Relaxed structures from a DFT study of these cases:
- the reaction Hf(acnac)2* + F* + Hacnac(g) → Hf(acnac)3* + HF(g) (acnac = 4-iminopent-2-en-2-olate) at a top Hf atom (originally bonded to 6 F) on HfF4(100)
- the reaction Hf(acnac)3* + F* → Hf vacancy + HfF(acnac)3(g) (acnac = 4-iminopent-2-en-2-olate) at a top Hf atom (originally bonded to 6 F) on HfF4(100)
- the reaction Hf* + 4 F* → Hf vacancy + HfF4(g) at a top Hf atom (originally bonded to 6 F) on HfF4(100)
- the reaction Hf* + 4 F* + 3 Hacnac(g) → Hf vacancy + HfF(acnac)3(g) + 3 HF(g) (acnac = 4-iminopent-2-en-2-olate) at a top Hf atom (originally bonded to 6 F) on HfF4(100)
- the etch reaction HfF4(s) + 3 Hacnac(g) → HfF(acnac)3(g) + 3 HF(g) (acnac = 4-iminopent-2-en-2-olate) of bulk HfF4 (C2/c)
- a top Hf atom (originally bonded to 6 F) carrying 2 acnac (the surface has 2 F fewer; acnac = 4-iminopent-2-en-2-olate) on HfF4(100)
- a top Hf atom (originally bonded to 6 F) carrying 3 acnac (the surface has 3 F fewer; acnac = 4-iminopent-2-en-2-olate) on HfF4(100)

They can include metastable forms and reference structures, such as a clean host or a free molecule. Learned potentials proposed many of the starting structures, and made any amorphous part.

A slab (C15F125H24Hf32N3O3), relaxed in r2SCAN+rVV10 with the first 54 atoms held:
202
Lattice="12.5099 0 0 -3.1301 12.1119 0 0 0 32.5" pbc="T T F"
F 6.862 3.337 6
F -0.847 4.198 6.009
F -0.958 9.393 6
F 3.844 10.254 6.009
F 12.185 1.041 6.611
F 3.534 3.062 6.595
F 4.365 7.097 6.611
F 8.224 9.118 6.595
F 9.27 5.714 6.898
F 1.45 11.769 6.898
F 7.005 0.626 7.086
F -0.815 6.682 7.086
F 9.272 3.13 7.294
F 1.452 9.186 7.294
Hf 7.364 2.529 7.61
Hf 10.753 4.718 7.566
Hf -0.456 8.585 7.61
Hf 2.933 10.774 7.566
F 1.586 2.205 8.095
F 6.276 8.261 8.095
F 4.196 5.037 8.199
F 8.885 11.093 8.199
F 5.468 2.561 8.308
F 10.158 8.617 8.308
F 11.482 2.902 8.389
F 3.661 8.958 8.389
Hf -0.117 1.059 8.47
Hf 3.429 3.119 8.461
Hf 4.573 7.115 8.47
Hf 8.118 9.175 8.461
F 7.421 4.031 8.985
F -0.319 5.206 9.028
F -0.399 10.087 8.985
F 4.371 11.262 9.028
F 1.973 4.347 9.243
F 6.662 10.404 9.243
F 10.512 0.708 9.254
F 3.602 1.217 9.28
F 8.157 1.512 9.276
F 6.129 6.044 9.302
F 2.691 6.764 9.254
F 8.292 7.274 9.28
F 0.337 7.568 9.277
F -1.691 12.1 9.302
F 9.638 5.04 9.384
F 1.818 11.096 9.384
F 0.243 1.979 10.409
F 4.248 3.604 10.396
Hf 7.881 5.522 10.368
Hf 1.084 5.927 10.354
F 4.932 8.034 10.41
F 8.938 9.661 10.396
Hf 0.06 11.578 10.368
Hf 5.774 11.983 10.354
F 7.156 0.271 11.415
F 6.28 4.604 11.394
F 2.782 5.408 11.413
F -0.652 6.371 11.44
F 0.85 9.954 11.448
F -1.528 10.662 11.406
F 7.473 11.459 11.416
F 4.66 0.363 11.523
F 2.295 0.945 11.503
F 9.452 1.508 11.515
F 8.64 3.91 11.466
F 0.611 4.207 11.461
F 9.355 6.455 11.496
F 6.983 6.985 11.511
F 1.612 7.568 11.527
F 5.312 10.252 11.457
F 0.01 0.4 12.348
Hf 0.918 2.286 12.34
Hf 4.388 4.426 12.308
Hf 5.611 8.318 12.34
Hf 9.081 10.489 12.308
F 2.784 3.105 12.383
F 4.705 6.441 12.351
F 7.481 9.14 12.376
F 5.165 2.552 12.697
F 11.434 2.567 12.724
F 3.605 8.612 12.737
F 9.869 8.628 12.717
F 7.556 2.045 13.031
F 10.326 4.744 13.016
Hf 5.973 0.707 13.109
Hf 9.429 2.867 13.118
Hf 10.625 6.76 13.126
Hf 1.604 8.93 13.124
F 2.54 10.794 13.087
F -0.26 8.104 13.169
F 5.729 4.704 13.881
F 5.585 9.669 13.936
F 0.266 10.301 13.93
F -2.124 10.841 13.899
F 4.087 0.552 14.041
F 1.677 1.248 13.997
F 0.918 3.646 13.97
F 3.2 4.955 13.988
F -0.277 5.761 14.016
F 8.707 6.515 14.001
F 1.924 7.017 14.016
F 6.331 7.27 14.027
F 7.857 10.966 13.974
F 4.452 11.833 14.019
F 9.701 0.997 14.062
F 8.096 4.092 14.098
F 6.144 1.529 15.017
F 10.286 3.245 15.002
F -1.846 7.554 15.039
Hf 1.453 5.325 15.098
Hf 7.086 5.644 15.133
F 2.284 9.2 15.087
Hf 6.135 11.292 15.089
Hf -0.645 11.763 15.078
F 2.497 3.682 15.975
F 0.708 0.075 16.055
F 5.418 5.958 16.103
F 0.419 6.967 16.051
F 6.979 9.677 16.062
F -1.103 9.977 16.064
F 8.388 0.66 16.236
F 6.7 3.835 16.238
F 8.871 5.157 16.238
F 4.514 10.312 16.228
F 1.064 11.19 16.19
F -0.069 4.464 16.262
F 2.892 1.164 16.428
F 7.558 12.045 16.418
F 7.503 7.167 16.537
F 2.463 6.005 16.779
Hf 6.94 1.919 16.94
Hf 10.496 4.071 16.923
Hf -1.026 8.122 16.927
F 9.503 8.714 17.006
Hf 2.603 10.062 17.035
F 11.461 2.255 17.106
F 6.219 0.017 17.159
F 4.914 2.296 17.243
F 8.812 2.848 17.173
F 10.831 6.165 17.278
F 0.807 8.985 17.365
H 4.588 5.122 17.518
F 3.172 8.23 17.652
Hf 2.94 2.785 17.76
Hf 7.599 8.744 17.819
Hf 12.16 0.378 17.875
F 1.191 1.795 18.193
N 4.274 4.564 18.324
F 1.706 4.24 18.364
H 7.191 4.83 18.414
F 8.048 10.616 18.387
F 5.811 8.822 18.471
F -2.05 11.387 18.53
H 6.181 6.28 18.558
F 7.043 1.91 18.838
F 10.456 4.021 18.811
F -1.186 8.434 18.802
Hf 2.428 6.342 18.945
F 2.401 10.513 18.878
C 6.463 5.352 19.045
C 5.264 4.486 19.218
O 0.392 6.136 19.289
F 8.273 7.768 19.319
F 11.341 0.938 19.492
H 10.282 6.339 19.489
O 3.525 2.195 19.605
H 0.752 8.369 19.788
O 4.111 6.982 19.92
H 6.96 5.56 19.988
N 1.696 8.081 20.039
C 5.286 3.588 20.303
C -0.324 5.726 20.293
C 4.515 2.443 20.398
C 10.789 6.226 20.436
N 2.492 5.127 20.732
H 5.285 0.544 20.792
H 6.512 7.752 20.765
H -1.683 7.222 20.889
H 0.653 10.276 20.937
H 6.133 3.658 20.971
H 3.419 4.838 21.032
C 4.386 7.714 20.959
C 2.184 8.783 21.025
H 10.219 5.565 21.085
C 0.181 4.899 21.281
C 4.84 1.364 21.367
C 1.535 4.583 21.452
C 5.757 7.56 21.527
C 3.486 8.578 21.531
C 1.312 9.815 21.673
H 3.927 0.979 21.824
H 5.895 6.528 21.864
H -0.52 4.505 22.002
H 5.548 1.687 22.126
H 1.749 2.584 22.112
H 1.907 10.584 22.163
H 5.916 8.229 22.369
H 3.808 9.17 22.375
H 0.69 9.333 22.434
C 1.9 3.59 22.515
H 2.943 3.688 22.816
H 1.259 3.69 23.39

A slab (C15F125H24Hf32N3O3), relaxed in r2SCAN+rVV10 with the first 54 atoms held:
202
Lattice="12.5099 0 0 -3.1301 12.1119 0 0 0 32.5" pbc="T T F"
F 6.862 3.337 6
F -0.847 4.198 6.009
F -0.958 9.393 6
F 3.844 10.254 6.009
F 12.185 1.041 6.611
F 3.534 3.062 6.595
F 4.365 7.097 6.611
F 8.224 9.118 6.595
F 9.27 5.714 6.898
F 1.45 11.769 6.898
F 7.005 0.626 7.086
F -0.815 6.682 7.086
F 9.272 3.13 7.294
F 1.452 9.186 7.294
Hf 7.364 2.529 7.61
Hf 10.753 4.718 7.566
Hf -0.456 8.585 7.61
Hf 2.933 10.774 7.566
F 1.586 2.205 8.095
F 6.276 8.261 8.095
F 4.196 5.037 8.199
F 8.885 11.093 8.199
F 5.468 2.561 8.308
F 10.158 8.617 8.308
F 11.482 2.902 8.389
F 3.661 8.958 8.389
Hf -0.117 1.059 8.47
Hf 3.429 3.119 8.461
Hf 4.573 7.115 8.47
Hf 8.118 9.175 8.461
F 7.421 4.031 8.985
F -0.319 5.206 9.028
F -0.399 10.087 8.985
F 4.371 11.262 9.028
F 1.973 4.347 9.243
F 6.662 10.404 9.243
F 10.512 0.708 9.254
F 3.602 1.217 9.28
F 8.157 1.512 9.276
F 6.129 6.044 9.302
F 2.691 6.764 9.254
F 8.292 7.274 9.28
F 0.337 7.568 9.277
F -1.691 12.1 9.302
F 9.638 5.04 9.384
F 1.818 11.096 9.384
F 0.243 1.979 10.409
F 4.248 3.604 10.396
Hf 7.881 5.522 10.368
Hf 1.084 5.927 10.354
F 4.932 8.034 10.41
F 8.938 9.661 10.396
Hf 0.06 11.578 10.368
Hf 5.774 11.983 10.354
F 7.148 0.308 11.408
F 8.628 3.895 11.441
F 6.276 4.611 11.432
F 2.787 5.407 11.414
F -0.661 6.325 11.423
F 5.306 10.26 11.447
F -1.524 10.644 11.394
F 7.482 11.465 11.403
F 4.673 0.382 11.507
F 2.293 0.922 11.521
F 9.417 1.504 11.536
F 0.624 4.196 11.451
F 9.328 6.453 11.524
F 6.974 6.986 11.51
F 1.643 7.581 11.488
F 0.859 9.991 11.488
Hf 0.908 2.277 12.346
Hf 4.377 4.425 12.32
Hf 5.616 8.322 12.337
Hf 9.092 10.484 12.294
F 0.023 0.39 12.353
F 2.78 3.084 12.369
F 4.697 6.449 12.377
F 7.482 9.147 12.362
F 11.411 2.569 12.709
F 3.61 8.63 12.702
F 9.849 8.625 12.717
F 5.159 2.562 12.76
F 10.329 4.752 12.982
F -0.257 8.103 12.997
Hf 5.971 0.697 13.107
F 7.538 2.079 13.12
Hf 9.406 2.904 13.115
Hf 10.637 6.77 13.128
Hf 1.617 8.898 13.116
F 2.515 10.798 13.142
F 0.872 3.638 13.938
F 5.611 9.668 13.912
F -2.066 10.799 13.892
F 7.901 11.01 13.936
F 4.529 11.841 13.892
F 4.009 0.499 13.97
F 1.639 1.239 14.043
F 8.047 4.226 14.031
F 5.642 4.754 13.969
F 3.157 4.908 13.973
F 1.865 6.996 13.986
F 6.353 7.253 14.042
F 9.764 1.044 14.055
F -0.314 5.774 14.066
F 8.804 6.564 14.148
F 0.287 10.145 14.094
F 10.17 3.324 15.006
F -1.633 7.707 14.973
Hf 6.177 11.344 15.039
F 6.087 1.348 15.059
Hf 1.446 5.269 15.118
F 2.438 9.144 15.056
Hf -0.64 11.732 15.084
Hf 7.035 5.667 15.2
F 7.091 9.686 15.917
F 2.342 3.585 15.989
F -2.486 12.081 16.039
F 8.348 0.767 16.131
F 4.605 10.418 16.119
F 1.266 11.232 16.11
F 6.627 3.81 16.176
F 0.533 6.863 16.16
F -0.116 4.406 16.269
F 8.758 5.175 16.323
F 5.347 6.072 16.275
F -1.01 10.08 16.287
F 2.835 0.999 16.536
F 2.757 5.964 16.507
F 7.447 7.216 16.548
F 7.472 12.034 16.461
Hf 10.428 4.116 16.943
Hf -0.897 8.106 16.901
F 9.611 8.585 16.884
Hf 2.744 10.069 16.924
Hf 6.898 1.934 16.97
F 4.874 2.126 17.143
F 11.232 2.246 17.053
F 10.835 6.175 17.173
F 8.735 2.915 17.291
F 3.703 8.22 17.268
F 0.985 8.988 17.274
F 3.214 12.056 17.4
Hf 7.741 8.844 17.714
Hf 12.162 0.5 17.819
F 0.985 2.085 17.793
Hf 2.931 2.721 17.77
F 4.199 4.312 17.825
F 8.622 10.584 18.144
Hf 4.021 6.316 18.276
F 6.104 9.56 18.402
O 1.84 4.246 18.733
F 10.605 4.133 18.83
O 5.998 5.937 18.804
F -1.09 8.215 18.776
F -1.949 11.995 18.828
F 6.886 2.078 18.863
F 2.717 10.037 18.862
H 2.139 8.082 19.032
N 2.07 7.071 19.097
F 11.021 0.818 19.315
H 8.58 5.414 19.277
F 8.384 7.971 19.273
O 3.568 2.149 19.521
H 7.559 4.053 19.748
H 4.046 8.749 19.681
H 5.403 0.327 19.842
C 1.106 4.301 19.802
N 4.543 7.867 19.768
C 6.657 5.973 19.926
H -0.348 2.75 19.969
C 7.839 5.076 20.004
C 1.182 6.791 20.033
H 1.298 2.217 20.335
C 0.595 3.043 20.434
N 3.794 5.304 20.37
C 0.765 5.499 20.399
H 0.757 8.881 20.367
C 4.472 2.128 20.477
C 5.423 7.897 20.741
C 5.011 0.766 20.759
H 3.345 6.097 20.815
C 6.346 6.852 20.942
C 0.659 7.923 20.875
H 8.305 5.1 20.987
H 4.192 0.124 21.099
C 4.822 3.213 21.222
H 0.087 5.437 21.239
H -0.382 7.773 21.152
C 4.223 4.524 21.314
H 6.38 9.707 21.304
H 5.798 0.787 21.51
H 0.386 3.213 21.489
H 4.627 9.735 21.535
C 5.518 9.111 21.615
H 7.01 6.905 21.793
H 1.256 7.96 21.794
H 5.489 2.982 22.044
C 4.061 4.983 22.745
H 5.675 8.83 22.658
H 3.756 6.029 22.801
H 3.316 4.365 23.252
H 5.001 4.863 23.285

A slab (C15F125H24Hf32N3O3), relaxed in r2SCAN+rVV10 with the first 54 atoms held:
202
Lattice="12.5099 0 0 -3.1301 12.1119 0 0 0 32.5" pbc="T T F"
F 6.862 3.337 6
F -0.847 4.198 6.009
F -0.958 9.393 6
F 3.844 10.254 6.009
F 12.185 1.041 6.611
F 3.534 3.062 6.595
F 4.365 7.097 6.611
F 8.224 9.118 6.595
F 9.27 5.714 6.898
F 1.45 11.769 6.898
F 7.005 0.626 7.086
F -0.815 6.682 7.086
F 9.272 3.13 7.294
F 1.452 9.186 7.294
Hf 7.364 2.529 7.61
Hf 10.753 4.718 7.566
Hf -0.456 8.585 7.61
Hf 2.933 10.774 7.566
F 1.586 2.205 8.095
F 6.276 8.261 8.095
F 4.196 5.037 8.199
F 8.885 11.093 8.199
F 5.468 2.561 8.308
F 10.158 8.617 8.308
F 11.482 2.902 8.389
F 3.661 8.958 8.389
Hf -0.117 1.059 8.47
Hf 3.429 3.119 8.461
Hf 4.573 7.115 8.47
Hf 8.118 9.175 8.461
F 7.421 4.031 8.985
F -0.319 5.206 9.028
F -0.399 10.087 8.985
F 4.371 11.262 9.028
F 1.973 4.347 9.243
F 6.662 10.404 9.243
F 10.512 0.708 9.254
F 3.602 1.217 9.28
F 8.157 1.512 9.276
F 6.129 6.044 9.302
F 2.691 6.764 9.254
F 8.292 7.274 9.28
F 0.337 7.568 9.277
F -1.691 12.1 9.302
F 9.638 5.04 9.384
F 1.818 11.096 9.384
F 0.243 1.979 10.409
F 4.248 3.604 10.396
Hf 7.881 5.522 10.368
Hf 1.084 5.927 10.354
F 4.932 8.034 10.41
F 8.938 9.661 10.396
Hf 0.06 11.578 10.368
Hf 5.774 11.983 10.354
F 7.152 0.303 11.414
F 8.628 3.894 11.445
F 6.273 4.61 11.408
F 2.783 5.407 11.42
F -0.66 6.335 11.418
F -1.527 10.652 11.397
F 7.481 11.467 11.409
F 4.673 0.374 11.51
F 2.295 0.93 11.517
F 9.424 1.505 11.531
F 0.619 4.198 11.454
F 9.332 6.455 11.516
F 6.974 6.986 11.504
F 1.637 7.578 11.499
F 0.853 9.988 11.492
F 5.306 10.262 11.453
Hf 0.912 2.279 12.345
Hf 4.379 4.424 12.316
Hf 5.614 8.324 12.335
Hf 9.089 10.486 12.301
F 0.023 0.392 12.359
F 2.78 3.092 12.379
F 4.694 6.449 12.379
F 7.479 9.15 12.357
F 5.158 2.551 12.739
F 11.421 2.56 12.721
F 3.609 8.632 12.71
F 9.855 8.628 12.709
F 10.341 4.745 12.974
F -0.253 8.103 13.021
Hf 5.97 0.697 13.112
F 7.542 2.065 13.122
Hf 9.417 2.891 13.114
Hf 10.64 6.768 13.116
Hf 1.617 8.906 13.131
F 2.513 10.798 13.14
F 0.88 3.647 13.946
F 5.689 4.722 13.903
F 5.605 9.659 13.93
F -2.071 10.813 13.899
F 4.511 11.828 13.92
F 4.016 0.509 13.978
F 1.649 1.25 14.039
F 8.08 4.197 14.023
F 3.175 4.91 13.999
F 1.88 6.996 13.994
F 6.378 7.265 14.011
F 7.888 10.985 13.956
F 9.747 1.028 14.059
F -0.311 5.774 14.058
F 8.808 6.555 14.116
F 0.282 10.166 14.094
F 10.198 3.309 15.009
F -1.672 7.701 14.969
F 6.08 1.359 15.07
Hf 1.439 5.286 15.114
Hf 7.056 5.662 15.145
F 2.412 9.153 15.076
Hf 6.157 11.326 15.059
Hf -0.637 11.75 15.092
F 0.649 0.018 16.035
F 2.328 3.609 16.02
F 7.041 9.696 15.997
F 5.401 5.98 16.137
F 0.494 6.88 16.133
F 1.247 11.245 16.138
F 8.337 0.733 16.159
F 6.658 3.787 16.16
F 4.569 10.4 16.17
F -0.115 4.425 16.283
F 8.762 5.156 16.313
F -1.038 10.099 16.274
F 7.488 12.066 16.435
F 2.84 1.044 16.535
F 2.683 5.982 16.587
F 7.459 7.187 16.552
Hf 10.427 4.117 16.941
Hf -0.939 8.123 16.889
F 9.573 8.641 16.879
Hf 6.895 1.932 16.974
Hf 2.7 10.062 16.985
F 11.279 2.267 17.093
F 4.857 2.2 17.158
F 10.816 6.184 17.176
F 8.754 2.877 17.27
F 0.93 8.983 17.26
F 3.553 8.191 17.388
F 3.195 12.088 17.443
Hf 12.152 0.475 17.821
Hf 2.93 2.755 17.786
Hf 7.703 8.785 17.762
F 1.018 2.074 17.893
F 4.141 4.396 17.889
F 8.454 10.596 18.198
H 6.19 5.26 18.314
Hf 3.662 6.319 18.504
F 6.018 9.309 18.49
F -1.954 11.878 18.749
F 10.507 4.159 18.837
O 1.841 4.387 18.774
F -1.14 8.244 18.764
F 6.842 2.23 18.856
N 5.799 5.993 18.899
F 2.534 10.123 18.894
F 11.072 0.855 19.349
N 1.82 7.193 19.322
F 8.469 7.93 19.278
H 8.452 5.478 19.415
H 1.963 8.201 19.354
O 3.549 2.236 19.562
H 5.394 0.434 19.83
C 1.024 4.357 19.799
H -0.361 2.734 19.931
O 4.222 7.817 19.868
C 6.516 6.163 20
H 7.434 4.248 20.159
C 7.721 5.302 20.205
C 0.892 6.829 20.176
H 1.307 2.26 20.283
C 0.574 3.055 20.392
C 0.537 5.491 20.415
C 4.429 2.193 20.538
N 3.602 5.328 20.611
H 0.415 8.871 20.664
C 5.006 0.837 20.766
C 5.122 8.007 20.763
H 5.061 10.105 20.909
C 6.186 7.143 20.951
H 4.207 0.165 21.093
H 3.173 6.114 21.092
C 0.266 7.869 21.061
H -0.185 5.323 21.202
H 8.209 5.509 21.155
H -0.801 7.692 21.184
C 4.726 3.248 21.352
H 5.799 0.85 21.509
H 0.365 3.198 21.451
C 4.111 4.542 21.512
C 4.953 9.247 21.578
H 6.884 7.332 21.754
H 0.737 7.805 22.048
H 3.941 9.292 21.987
H 5.393 2.989 22.166
H 5.687 9.32 22.379
C 4.065 4.984 22.955
H 3.663 5.993 23.056
H 5.072 4.971 23.375
H 3.461 4.293 23.547

A slab (C15F125H24Hf32N3O3), relaxed in r2SCAN+rVV10 with the first 54 atoms held:
202
Lattice="12.5099 0 0 -3.1301 12.1119 0 0 0 32.5" pbc="T T F"
F 6.862 3.337 6
F -0.847 4.198 6.009
F -0.958 9.393 6
F 3.844 10.254 6.009
F 12.185 1.041 6.611
F 3.534 3.062 6.595
F 4.365 7.097 6.611
F 8.224 9.118 6.595
F 9.27 5.714 6.898
F 1.45 11.769 6.898
F 7.005 0.626 7.086
F -0.815 6.682 7.086
F 9.272 3.13 7.294
F 1.452 9.186 7.294
Hf 7.364 2.529 7.61
Hf 10.753 4.718 7.566
Hf -0.456 8.585 7.61
Hf 2.933 10.774 7.566
F 1.586 2.205 8.095
F 6.276 8.261 8.095
F 4.196 5.037 8.199
F 8.885 11.093 8.199
F 5.468 2.561 8.308
F 10.158 8.617 8.308
F 11.482 2.902 8.389
F 3.661 8.958 8.389
Hf -0.117 1.059 8.47
Hf 3.429 3.119 8.461
Hf 4.573 7.115 8.47
Hf 8.118 9.175 8.461
F 7.421 4.031 8.985
F -0.319 5.206 9.028
F -0.399 10.087 8.985
F 4.371 11.262 9.028
F 1.973 4.347 9.243
F 6.662 10.404 9.243
F 10.512 0.708 9.254
F 3.602 1.217 9.28
F 8.157 1.512 9.276
F 6.129 6.044 9.302
F 2.691 6.764 9.254
F 8.292 7.274 9.28
F 0.337 7.568 9.277
F -1.691 12.1 9.302
F 9.638 5.04 9.384
F 1.818 11.096 9.384
F 0.243 1.979 10.409
F 4.248 3.604 10.396
Hf 7.881 5.522 10.368
Hf 1.084 5.927 10.354
F 4.932 8.034 10.41
F 8.938 9.661 10.396
Hf 0.06 11.578 10.368
Hf 5.774 11.983 10.354
F 7.152 0.3 11.415
F 8.627 3.895 11.446
F 6.272 4.609 11.405
F 2.781 5.408 11.421
F -0.659 6.34 11.419
F -1.527 10.654 11.398
F 7.482 11.467 11.408
F 4.672 0.372 11.512
F 2.295 0.931 11.516
F 9.425 1.504 11.531
F 0.617 4.199 11.454
F 9.334 6.456 11.513
F 6.974 6.987 11.504
F 1.635 7.579 11.5
F 0.853 9.986 11.49
F 5.308 10.261 11.453
Hf 0.912 2.28 12.344
Hf 4.38 4.425 12.315
Hf 5.614 8.324 12.335
Hf 9.088 10.486 12.302
F 0.022 0.392 12.358
F 2.779 3.093 12.377
F 4.694 6.449 12.378
F 7.48 9.149 12.361
F 5.158 2.551 12.736
F 11.422 2.56 12.72
F 3.609 8.632 12.712
F 9.86 8.628 12.707
F 10.34 4.745 12.971
F -0.251 8.1 13.039
Hf 5.97 0.698 13.112
F 7.542 2.065 13.114
Hf 9.418 2.89 13.115
Hf 10.638 6.767 13.115
Hf 1.617 8.907 13.131
F 2.515 10.799 13.14
F 0.882 3.647 13.946
F 5.696 4.719 13.896
F 5.604 9.66 13.93
F -2.075 10.816 13.9
F 4.509 11.83 13.925
F 4.021 0.517 13.984
F 1.651 1.251 14.036
F 8.084 4.188 14.031
F 3.179 4.905 14.003
F 1.888 6.993 13.988
F 6.375 7.267 14.01
F 7.884 10.987 13.957
F 9.742 1.029 14.065
F -0.31 5.77 14.054
F 8.799 6.552 14.102
F 0.282 10.18 14.08
F 10.209 3.31 15.006
F -1.689 7.687 14.975
F 6.087 1.368 15.07
Hf 1.439 5.289 15.11
Hf 7.058 5.662 15.142
F 2.398 9.152 15.079
Hf 6.154 11.324 15.063
Hf -0.637 11.753 15.091
F 0.65 0.022 16.033
F 2.324 3.612 16.023
F 7.035 9.694 16.001
F 5.401 5.98 16.121
F 0.49 6.893 16.118
F 1.241 11.245 16.139
F 8.337 0.726 16.17
F 6.663 3.793 16.169
F 4.56 10.395 16.171
F -0.11 4.432 16.285
F 8.774 5.159 16.306
F -1.04 10.094 16.259
F 7.491 12.064 16.435
F 2.84 1.048 16.535
F 2.669 5.984 16.595
F 7.462 7.184 16.553
Hf 10.434 4.116 16.941
Hf -0.946 8.123 16.89
F 9.568 8.652 16.881
Hf 6.897 1.934 16.976
Hf 2.693 10.062 16.991
F 11.289 2.266 17.086
F 4.857 2.208 17.157
F 10.822 6.183 17.189
F 8.759 2.876 17.264
F 0.921 8.986 17.269
F 3.53 8.188 17.402
F 3.187 12.092 17.443
Hf 12.152 0.471 17.82
Hf 2.931 2.758 17.785
Hf 7.698 8.782 17.766
F 1.022 2.072 17.908
F 4.132 4.403 17.889
F 8.435 10.598 18.212
H 6.157 5.286 18.3
Hf 3.622 6.315 18.523
F 6.008 9.294 18.491
F -1.952 11.862 18.735
F 10.51 4.15 18.836
O 1.844 4.399 18.786
F -1.149 8.254 18.764
F 6.843 2.238 18.856
N 5.764 6.01 18.895
F 2.525 10.132 18.9
H 8.294 5.283 19.263
N 1.786 7.2 19.342
F 8.467 7.912 19.272
F 11.082 0.866 19.352
H 1.925 8.209 19.372
O 3.554 2.241 19.561
H 5.412 0.45 19.846
C 1.024 4.358 19.811
O 4.186 7.819 19.884
H -0.349 2.726 19.951
C 6.495 6.188 19.984
C 7.701 5.327 20.177
C 0.861 6.828 20.194
H 1.325 2.262 20.287
C 0.589 3.052 20.404
H 7.377 4.305 20.397
C 0.522 5.484 20.428
C 4.417 2.192 20.55
N 3.588 5.329 20.636
H 0.37 8.863 20.691
C 4.994 0.836 20.775
C 5.096 8.017 20.768
C 6.168 7.162 20.944
H 5.057 10.114 20.904
H 8.341 5.69 20.977
H 4.189 0.154 21.066
H 3.171 6.121 21.118
C 0.22 7.858 21.078
H -0.198 5.305 21.215
H -0.847 7.676 21.184
C 4.701 3.241 21.377
H 5.764 0.841 21.543
H 0.389 3.192 21.465
C 4.095 4.539 21.535
C 4.933 9.262 21.577
H 6.877 7.359 21.735
H 3.919 9.322 21.978
H 0.677 7.788 22.071
H 5.355 2.974 22.199
H 5.662 9.33 22.382
C 4.058 4.984 22.979
H 3.654 5.991 23.081
H 5.07 4.976 23.39
H 3.462 4.292 23.577

A molecule (C15FH24HfN3O3), relaxed in r2SCAN+rVV10:
47
C15FH24HfN3O3
Hf -0.374 -0.406 -0.607
F -1.97 -1.13 -1.435
O 0.781 0.365 0.992
C 0.584 0.857 2.163
C 1.792 1.472 2.806
C -0.629 0.827 2.825
C -1.795 0.182 2.324
C -2.969 0.083 3.258
N -1.857 -0.316 1.124
H 2.578 0.717 2.878
H 2.176 2.269 2.166
H 1.58 1.871 3.796
H -0.677 1.245 3.821
H -2.708 -0.529 4.125
H -3.24 1.07 3.637
H -3.836 -0.357 2.767
H -2.737 -0.778 0.919
O -0.205 -2.324 0.333
C 0.76 -3.026 0.787
C 0.38 -4.076 1.79
C 2.078 -2.884 0.378
C 2.454 -2.037 -0.682
C 3.849 -2.184 -1.223
N 1.629 -1.178 -1.231
H -0.348 -4.753 1.339
H 1.236 -4.647 2.142
H -0.114 -3.598 2.639
H 2.826 -3.543 0.797
H 3.935 -3.118 -1.784
H 4.113 -1.358 -1.882
H 4.573 -2.231 -0.409
H 2.03 -0.702 -2.032
O 0.057 0.362 -2.546
C -0.428 1.269 -3.317
C -0.117 1.101 -4.774
C -1.16 2.349 -2.868
C -1.415 2.587 -1.499
C -2.079 3.886 -1.139
N -1.092 1.73 -0.563
H 0.965 1.061 -4.913
H -0.519 0.145 -5.115
H -0.529 1.905 -5.381
H -1.5 3.082 -3.586
H -1.49 4.73 -1.504
H -3.058 3.949 -1.619
H -2.211 3.986 -0.062
H -1.321 2.076 0.364

A molecule (C15FH24HfN3O3), relaxed in r2SCAN+rVV10:
47
C15FH24HfN3O3
Hf 0.226 -0.188 1.169
F 0.539 -0.25 3.093
O -1.7 -0.694 1.888
C -2.905 -0.634 1.464
C -3.881 -1.523 2.176
C -3.322 0.201 0.439
C -2.469 1.146 -0.179
C -3.107 2.143 -1.107
N -1.182 1.189 0.049
H -3.555 -2.561 2.08
H -3.867 -1.287 3.241
H -4.894 -1.422 1.792
H -4.37 0.211 0.174
H -3.764 2.811 -0.546
H -2.36 2.742 -1.627
H -3.728 1.633 -1.847
H -0.73 1.951 -0.449
O 1.398 0.382 -0.559
C 1.774 1.479 -1.091
C 2.235 1.383 -2.517
C 1.8 2.698 -0.423
C 1.56 2.811 0.966
C 1.938 4.106 1.629
N 1.07 1.826 1.674
H 2.551 2.342 -2.922
H 3.062 0.673 -2.575
H 1.428 0.975 -3.129
H 2.173 3.567 -0.948
H 1.542 4.953 1.067
H 1.566 4.156 2.652
H 3.025 4.214 1.647
H 1.028 2.024 2.668
O 1.682 -1.676 1.144
C 2.116 -2.538 0.294
C 3.489 -3.068 0.576
C 1.389 -2.988 -0.789
C 0.06 -2.586 -1.062
C -0.647 -3.291 -2.188
N -0.552 -1.657 -0.377
H 3.511 -3.494 1.581
H 3.801 -3.82 -0.146
H 4.2 -2.24 0.568
H 1.83 -3.743 -1.426
H -0.675 -4.367 -2.009
H -1.667 -2.927 -2.312
H -0.105 -3.136 -3.123
H -1.512 -1.525 -0.683
